Simulation summary

hybrid DFT (HSE06) gives K3NaO2 in P42/mcm a computed energy gap of 3.09 eV.
r2SCAN+rVV10 predicts that Cs4FeS5 in P-1, no. 2 has a crystal density of 3.73 g/cm^3 and a cohesive energy of 3.43 eV per atom.